Simulation summary

Within DFT (PBEsol), Sr2TiRuO6 [I4/m] (biaxial ε_∥ = +1.6%, (001) plane) (remark: doubtful: the run may have ended in a false, metastable or unconverged electronic or spin state) is found to have an electronic DOS in a window of about ±0.2 eV centered on the Fermi energy of 0.565 states/eV per atom and a maximum local spin moment of 0.004 μ_B.
KInSn2O6 [P4/mmm] was studied in DFT (PBEsol) (remark: doubtful), where its electronic DOS in a window of about ±0.2 eV centered on the Fermi energy equals 0.039 states/eV per atom.
Within rSCAN, B2 TaRu is found to have an electronic DOS in a window of about ±0.2 eV centered on the Fermi energy of 1.477 states/eV per atom.
Zr3N2 [R-3c] (biaxial ε_∥ = -1.5%, (10-10) plane) was studied in DFT (PBEsol), where its electronic DOS in a window of about ±0.2 eV centered on the Fermi energy equals 0.406 states/eV per atom, its energy relative to the unstrained structure equals 8.882 meV atom⁻¹ and its half-trace of the in-plane stress tensor (compression negative) equals -6.638 GPa.
Within GFN1-xTB (tight binding), Si3C [R3m] (uniaxially strained by -2% along [0001]) (remark: doubtful: it relaxed to a cell whose proportions differ from the given one's by over 8%) is found to have an electronic DOS in a window of about ±0.2 eV centered on the Fermi energy of 0.080 states/eV per atom, an energy relative to the unstrained structure of 4.454 meV atom⁻¹ and a uniaxial stress σ (positive in tension) of -4.640 GPa.
Within WC, BaBi2 [Cmcm] is found to have an electronic DOS in a window of about ±0.2 eV centered on the Fermi energy of 0.369 states/eV per atom.
Cr2PBr2I [Pmm2] was studied in rev-vdW-DF2, where its electronic DOS in a window of about ±0.2 eV centered on the Fermi energy equals 0.317 states/eV per atom, its spin polarisation near the Fermi level equals 99.93 % and its maximum local spin moment equals 3.211 μ_B.
Pb2Si3C3Sn2 [R3m] (pressurized to 4 GPa) was studied in DFT (LDA), where its electronic DOS in a window of about ±0.2 eV centered on the Fermi energy equals 0.265 states/eV per atom.
GaGe2SbTe5 [P3m1] was studied in MS2, where its electronic DOS in a window of about ±0.2 eV centered on the Fermi energy equals 0.274 states/eV per atom.
Within DFT (PBEsol), AuGaSeTe [P3m1] (pressurized to 2 GPa) is found to have an electronic DOS in a window of about ±0.2 eV centered on the Fermi energy of 0.204 states/eV per atom and a mean Fermi speed of 3.121 10⁵ m/s.
Within DFT (PBEsol), HfZrTiN3 [Imm2] is found to have an electronic DOS in a window of about ±0.2 eV centered on the Fermi energy of 0.373 states/eV per atom.
Ga-I was studied in PBE+rVV10L, where its electronic DOS in a window of about ±0.2 eV centered on the Fermi energy equals 0.222 states/eV per atom.
Within r²SCAN+rVV10, FeNi2O3 [P-3m1] (+1.6% (10-10) biaxial strain, out-of-plane dimension fixed) (remark: not the ground state) is found to have an electronic DOS in a window of about ±0.2 eV centered on the Fermi energy of 0.467 states/eV per atom, a spin polarisation near the Fermi level of -100 % and a maximum local spin moment of 3.741 μ_B.
Within DFT (r2SCAN), Ti4CrFe2Ni [R3m] is found to have an electronic DOS in a window of about ±0.2 eV centered on the Fermi energy of 0.549 states/eV per atom.
Bi2Te [P4/nmm] (at the lattice parameters of Sb2Te) was studied in r²SCAN+D3(BJ), where its electronic DOS in a window of about ±0.2 eV centered on the Fermi energy equals 0.538 states/eV per atom.
Within DFT (PBEsol), Zn3P2 [Pn-3m] (pressurized to 4 GPa) is found to have an electronic DOS in a window of about ±0.2 eV centered on the Fermi energy of 0.125 states/eV per atom.
ZrNbSi2 [P21/m] was studied in BLYP, where its electronic DOS in a window of about ±0.2 eV centered on the Fermi energy equals 0.481 states/eV per atom.
Within optB88-vdW, NbWS4 [Cm] (biaxial ε_∥ = -1.2%, (100) plane) is found to have an electronic DOS in a window of about ±0.2 eV centered on the Fermi energy of 0.476 states/eV per atom.
Sc2AlP3 [P-6m2] (pressurized to 2.5 GPa) was studied in DFT (r2SCAN), where its electronic DOS in a window of about ±0.2 eV centered on the Fermi energy equals 0.158 states/eV per atom.
Within DFT (PBEsol), ordered Zr0.5Ti0.5TaSi [Amm2] (pressurized to 12 GPa) is found to have an electronic DOS in a window of about ±0.2 eV centered on the Fermi energy of 0.798 states/eV per atom.
Within DFT (PBEsol), TiCrN2 [P4/mmm] (biaxial ε_∥ = -1.2%, (110) plane) is found to have an electronic DOS in a window of about ±0.2 eV centered on the Fermi energy of 0.418 states/eV per atom, a mean Fermi speed of 4.745 10⁵ m/s, a spin polarisation near the Fermi level of 10.02 %, a maximum local spin moment of 1.977 μ_B, an energy relative to the unstrained structure of 5.818 meV atom⁻¹ and a half-trace of the in-plane stress tensor (compression negative) of -8.822 GPa.
Within DFT (PBE), HfMoSeTe3 [P3m1] (biaxial ε_∥ = +2%, (0001) plane) is found to have an electronic DOS in a window of about ±0.2 eV centered on the Fermi energy of 0.227 states/eV per atom.
PbSnCTe [R3m] was studied in rVV10 (remark: doubtful), where its electronic DOS in a window of about ±0.2 eV centered on the Fermi energy equals 0.253 states/eV per atom.
Within PW91, NiRuAl2 [P4/mmm] is found to have an electronic DOS in a window of about ±0.2 eV centered on the Fermi energy of 0.357 states/eV per atom and a mean Fermi speed of 5.237 10⁵ m/s.
C3Si2 [R3m] was studied in RPBE (remark: doubtful), where its electronic DOS in a window of about ±0.2 eV centered on the Fermi energy equals 0.196 states/eV per atom.
Within MS2, Ge3C [P-4m2] (remark: doubtful) is found to have an electronic DOS in a window of about ±0.2 eV centered on the Fermi energy of 0.071 states/eV per atom.
Within DFT (PBEsol), Cu [Fm-3m] is found to have an electronic DOS in a window of about ±0.2 eV centered on the Fermi energy of 0.297 states/eV per atom, a mean Fermi speed of 10.96 10⁵ m/s, an isotropic shear modulus μ (Hill approximation) of 58.55 GPa, an E_Hill of 157.0 GPa, an elastic modulus C11 of 204.3 GPa and an elastic modulus C12 of 144.5 GPa. In experiments on it, the shear modulus is 45 GPa (291 K), the Young's modulus is 125 GPa (fcc, 298 K), the C11 is 168.3 GPa (single crystal, 298 K) and the C12 is 124.9 GPa (fcc).
CaPd2As2 [I4/mmm] was studied in DFT (PBE), where its electronic DOS in a window of about ±0.2 eV centered on the Fermi energy equals 0.384 states/eV per atom, its polarization-averaged intraband plasma energy equals 4.821 eV, its in-plane Drude plasma frequency equals 4.236 eV, its c-axis unscreened plasma energy equals 5.818 eV, its orientationally averaged ρλ figure of merit equals 14.62 10⁻¹⁶ Ω m² and its in-plane ρλ product equals 18.13 10⁻¹⁶ Ω m².
Within vdW-DF-cx, a 2D sheet of Fe2SbCl is found to have an electronic DOS in a window of about ±0.2 eV centered on the Fermi energy of 0.411 states/eV per atom, a spin polarisation near the Fermi level of 36.03 % and a maximum local spin moment of 2.397 μ_B.
GaAsS2Se2 [Pm] was studied in r²SCAN+rVV10, where its electronic DOS in a window of about ±0.2 eV centered on the Fermi energy equals 0.430 states/eV per atom.
Within DFT (PBE), Sn3Ge2 [P4/mbm] (-0.5% uniaxial strain along [110]) is found to have an electronic DOS in a window of about ±0.2 eV centered on the Fermi energy of 0.492 states/eV per atom.
Within DFT (PBE), WMoCo3Ru3 [P-6m2] (pressurized to 10 GPa) is found to have an electronic DOS in a window of about ±0.2 eV centered on the Fermi energy of 0.772 states/eV per atom.